Simulation summary

Compound & Case & Method & Remark & Result \\
\hline
amorphous InGaZnO_x (In/Ga/Zn molar ratio 2/1/1) & O atom (neighbours Zn at 1.97 Å (which has 4 O), In at 2.13 Å (5 O), In at 2.19 Å (5 O), In at 2.22 Å (5 O)), quenched structure 1, no defects, broadening of 1 eV, energy axis shifted so the ZnO peak matches experiment & r²SCAN with half a core hole & such values missed their lab check; a learned potential made the glass & E$_{onset}$ (O K-edge, σ = 0.25 Mb) 532.01 eV; O K-edge XAS centroid (528–548 eV) 538.26 eV; O K-edge XAS peak position (1st of 2 peaks) 534.0 eV; O K-edge absorption peak energy (2nd of 2 peaks) 538.3 eV \\
amorphous oxide of In and Zn in the atomic ratio 1:3 & O atom (neighbours Zn at 2.02 Å (which has 4 O), Zn at 2.03 Å (4 O), Zn at 2.08 Å (4 O), In at 2.17 Å (6 O)), quenched structure 4, no defects, broadening of 1 eV, energy axis shifted so the ZnO peak matches experiment & r²SCAN with half a core hole & such values missed their lab check; a learned potential made the glass & E$_{onset}$ (O K-edge, σ = 0.25 Mb) 531.70 eV; O K-edge XAS centroid (528–548 eV) 538.44 eV; O K-edge XAS peak position (1st of 3 peaks) 534.8 eV; O K-edge absorption peak energy (2nd of 3 peaks) 538.6 eV; energy of the 3rd of 3 absorption maxima at the oxygen K edge 546.1 eV \\
amorphous InGaZnO4 & O atom (neighbours Ga at 1.85 Å (which has 4 O), Ga at 1.86 Å (4 O), In at 2.13 Å (4 O); 2.95 Å from the defect) at an O vacancy (charge 0; the missing O was bonded to 3 In and 1 Ga; nearest metals In at 1.5 Å, In at 2.1 Å, Ga at 2.5 Å, In at 2.8 Å and Ga at 3.5 Å), 1 eV broadening, energy scale calibrated to ZnO's measured peak & LAK with a full core hole on r²SCAN geometries & such values missed their lab check; a learned potential made the glass & E$_{onset}$ (O K-edge, σ = 0.25 Mb) 532.30 eV; O K-edge XAS centroid (528–548 eV) 538.77 eV; O K-edge XAS peak position (1st of 4 peaks) 534.4 eV; O K-edge absorption peak energy (2nd of 4 peaks) 537.3 eV; energy of the 3rd of 4 absorption maxima at the oxygen K edge 542.4 eV; position of the 4th of 4 absorption peaks at the O K edge 546.2 eV \\
amorphous InGaZnO_x (In/Ga/Zn molar ratio 5/1/3) & O atom (neighbours Zn at 1.88 Å (which has 4 O), Ga at 1.90 Å (4 O), Zn at 1.96 Å (4 O), Zn at 2.04 Å (4 O)), quenched structure 2, no defects, broadening of 1 eV, energy axis shifted so the ZnO peak matches experiment & r²SCAN with a full core hole & such values missed their lab check; a learned potential made the glass & E$_{onset}$ (O K-edge, σ = 0.25 Mb) 533.12 eV; O K-edge XAS centroid (528–548 eV) 538.90 eV; O K-edge XAS peak position (1st of 3 peaks) 535.7 eV; O K-edge absorption peak energy (2nd of 3 peaks) 541.4 eV; energy of the 3rd of 3 absorption maxima at the oxygen K edge 545.2 eV \\
amorphous InGaZnO_x (In/Ga/Zn molar ratio 3/1/1) & O atom (neighbours In at 2.07 Å (which has 5 O), In at 2.11 Å (5 O), In at 2.12 Å (5 O)), quenched structure 2, no defects, broadening of 1 eV, energy axis shifted so the ZnO peak matches experiment & r²SCAN with a full core hole & such values missed their lab check; a learned potential made the glass & E$_{onset}$ (O K-edge, σ = 0.25 Mb) 531.17 eV; O K-edge XAS centroid (528–548 eV) 538.31 eV; O K-edge XAS peak position (1st of 3 peaks) 532.8 eV; O K-edge absorption peak energy (2nd of 3 peaks) 536.5 eV; energy of the 3rd of 3 absorption maxima at the oxygen K edge 540.1 eV \\
amorphous oxide of In and Zn in the atomic ratio 1:1 & O atom (neighbours Zn at 1.93 Å (which has 4 O), Zn at 1.97 Å (3 O), In at 2.18 Å (5 O), In at 2.34 Å (5 O); 2.77 Å from the defect) at an O vacancy (charge 0; the missing O was bonded to 2 In and 1 Zn; nearest metals Zn at 1.7 Å, In at 1.7 Å, In at 2.1 Å, In at 3.2 Å and In at 3.4 Å), broadened by 1 eV, energy scale aligned to the experimental peak of ZnO & LAK with a full core hole on r²SCAN geometries & such values missed their lab check; a learned potential made the glass & E$_{onset}$ (O K-edge, σ = 0.25 Mb) 531.52 eV; O K-edge XAS centroid (528–548 eV) 538.43 eV; O K-edge XAS peak position (1st of 4 peaks) 533.2 eV; O K-edge absorption peak energy (2nd of 4 peaks) 535.2 eV; energy of the 3rd of 4 absorption maxima at the oxygen K edge 537.6 eV; position of the 4th of 4 absorption peaks at the O K edge 543.4 eV \\
amorphous InGaZnO_x (In/Ga/Zn molar ratio 1/3/6) & O atom (neighbours Ga at 1.87 Å (which has 4 O), Zn at 1.97 Å (4 O), Zn at 1.97 Å (4 O), Zn at 2.25 Å (5 O)), quenched structure 2, no defects, broadening of 1 eV, energy axis shifted so the ZnO peak matches experiment & r²SCAN with half a core hole & such values missed their lab check; a learned potential made the glass & E$_{onset}$ (O K-edge, σ = 0.25 Mb) 532.20 eV; O K-edge XAS centroid (528–548 eV) 539.01 eV; O K-edge XAS peak position (1st of 3 peaks) 535.1 eV; O K-edge absorption peak energy (2nd of 3 peaks) 538.3 eV; energy of the 3rd of 3 absorption maxima at the oxygen K edge 541.5 eV \\
amorphous Ga$_{2}$O$_{3}$ & O atom (neighbours Ga at 1.84 Å (which has 4 O), Ga at 1.84 Å (4 O), Ga at 2.00 Å (5 O)), quenched structure 4, no defects, broadening of 1 eV, energy axis shifted so the ZnO peak matches experiment & r²SCAN with a full core hole & such values missed their lab check; a learned potential made the glass & E$_{onset}$ (O K-edge, σ = 0.25 Mb) 532.81 eV; O K-edge XAS centroid (528–548 eV) 538.91 eV; O K-edge XAS peak position (1st of 2 peaks) 534.4 eV; O K-edge absorption peak energy (2nd of 2 peaks) 539.4 eV \\
amorphous InGaZnO_x (In/Ga/Zn molar ratio 1/2/1) & O atom (of those within 4 Å) whose 1s level changes most at an O vacancy (charge +2) & LAK with a full core hole on r²SCAN geometries & such values missed their lab check; a learned potential made the glass; some sites include a lasting rearrangement of the glass & site-averaged O K-edge XANES onset energy (16 sites, 0.25 Mb cross-section criterion, 1 eV broadening, energy scale aligned with the measured ZnO peak) 532.06 eV; oxygen K-edge X-ray absorption threshold, lowest of 16 sites, taken where the cross section reaches 0.25 Mb with 1 eV broadening and calibration against the measured peak of ZnO 531.40 eV; O K-edge onset (σ = 0.25 Mb, 1 eV broadening, calibrated to expt. ZnO peak, max. of 16 sites) 532.73 eV; 1σ scatter of the O K-edge XAS onset over 16 sites 0.42 eV; center of gravity of the O K-edge absorption from 528 to 548 eV (mean of 16 sites, 1 eV broadening, energy scale calibrated to the measured ZnO peak) 538.53 eV; O K-edge absorption centroid (528–548 eV, 1 eV broadening, calibrated to the measured ZnO peak, minimum over 16 sites) 538.15 eV \\
amorphous In-Ga-Zn oxide (In:Ga:Zn = 2:1:2) & O atom (neighbours Ga at 1.90 Å (which has 4 O), Zn at 1.97 Å (4 O), Zn at 2.00 Å (4 O), Zn at 2.13 Å (5 O)), defect-free, quenched sample 3, 1 eV broadening, energy scale calibrated to ZnO's measured peak & LAK with a full core hole on r²SCAN geometries & such values missed their lab check; a learned potential made the glass & E$_{onset}$ (O K-edge, σ = 0.25 Mb) 532.54 eV; O K-edge XAS centroid (528–548 eV) 538.50 eV; O K-edge XAS peak position (1st of 3 peaks) 534.7 eV; O K-edge absorption peak energy (2nd of 3 peaks) 537.8 eV; energy of the 3rd of 3 absorption maxima at the oxygen K edge 542.7 eV \\
amorphous In-Ga-Zn oxide (In:Ga:Zn = 2:2:1) & O atom (neighbours Ga at 1.84 Å (which has 4 O), Ga at 1.90 Å (5 O), In at 2.34 Å (6 O)), defect-free, quenched sample 1, 1 eV broadening, energy scale calibrated to ZnO's measured peak & r²SCAN with a full core hole & such values missed their lab check; a learned potential made the glass & E$_{onset}$ (O K-edge, σ = 0.25 Mb) 532.39 eV; O K-edge XAS centroid (528–548 eV) 538.25 eV; O K-edge XAS peak position (1st of 2 peaks) 534.2 eV; O K-edge absorption peak energy (2nd of 2 peaks) 536.7 eV \\
amorphous In-Ga-Zn oxide (In:Ga:Zn = 1:1:4) & O atom (neighbours Zn at 1.94 Å (which has 4 O), Zn at 1.94 Å (4 O), Zn at 1.94 Å (4 O), Zn at 2.27 Å (5 O)), defect-free, quenched sample 3, 1 eV broadening, energy scale calibrated to ZnO's measured peak & LAK with a full core hole on r²SCAN geometries & such values missed their lab check; a learned potential made the glass & E$_{onset}$ (O K-edge, σ = 0.25 Mb) 531.50 eV; O K-edge XAS centroid (528–548 eV) 538.48 eV; O K-edge XAS peak position (1st of 2 peaks) 533.2 eV; O K-edge absorption peak energy (2nd of 2 peaks) 537.2 eV \\